Task: estimate the HSE03 result for B2 cobalt aluminide (under biaxial strain of +3% in the (111) plane, other dimensions fixed).
Answer: min. optical phonon freq. at Γ (imag. as negative) 289.1 1/cm

Q: What does DFT (r2SCAN) give for ordered Ge₀.₂₅Si₀.₇₅C (P4̄m2, no. 115) (+3% uniaxial deformation along [001])?
A: The min. optical phonon freq. at Γ (imag. as negative) is 210.1 1/cm, the average high-frequency dielectric constant is 6.839 and the isotropically averaged refractive index n(λ → ∞) is 2.615.

Task: estimate the DFT (PBEsol) result for Cs2NaLuF6 (Fm-3m).
Answer: min. optical phonon freq. at Γ (imag. as negative) 66.42 1/cm, average high-frequency dielectric constant 2.362, isotropically averaged refractive index n(λ → ∞) 1.537 and birefringence n∥ − n⊥ relative to the optic axis 0.000

Task: estimate the PET-OMat-S (machine-learned potential) result for ZnHg₂Cu₃ (P3̄m1, no. 164).
Answer: min. optical phonon freq. at Γ (imag. as negative) 46.47 1/cm